Computed values

crystal & system & method & remark & result \\
\hline
second activated complex formed as H$_{3}$PO$_{4}$ acts with H$_{3}$O⁺ to break the Si–O bond of Si(OSiH$_{3}$)(OH)$_{2}$-OSiH$_{3}$ (a cluster mimicking SiO$_{2}$) in aqueous solution & 3 further explicit waters, etchant at 1 mol/L, its parts already together, associative path; at this point: H transfer & ωB97M-V/SMD//B3LYP-D4 & - & Si-O Wiberg bond order (bond to the leaving group) 0.46; intrinsic atomic orbital charge on the central Si 1.88 e; intrinsic atomic orbital charge on the leaving O -0.91 e \\
reaction NbCp(CO)4* + H* → Nb(CO)4* + CpH* on Si-terminated NbSi2(10-12) & - & r2SCAN+rVV10//rev-vdW-DF2 & this method puts whole depositions too far uphill; the surface itself rearranges & reaction energy (each species adsorbed separately) -0.65 eV \\
freestanding (112)-oriented tetragonal ZrO$_{2}$ (P42/nmc) thin film with a thickness of 8 cation layers & hkl in the 3.6 × 3.6 × 5.2 Å cell setting, 3 HF/37 Å² adsorbed on each face & r2SCAN+rVV10 & not checked against measurements; it may have no barrier to the lower form; sensitive to the arrangement of H; only metastable; the k-mesh can miss a band edge & ionisation energy (mean of both faces) 7.91 eV; electron affinity (mean of both faces) 3.17 eV; calculated band gap (counting any surface states) 4.74 eV \\
low-density non-crystalline InGaZnO$_{4}$ (mass density 5.53 g/cm³) & O atom (bonded to 2 In, 1 Ga and 1 Zn; 3.82 Å from the defect) at interstitial H (charge -1; as H on metal; nearest metals Ga at 1.6 Å, In at 2.5 Å, In at 2.5 Å, Zn at 2.6 Å and Ga at 2.6 Å) & HSE06 on r2SCAN geometries & such values missed their lab check; a learned potential made the glass; usually not the lowest form at this charge & quadrupole coupling C_Q of ¹⁷O -2.71 MHz \\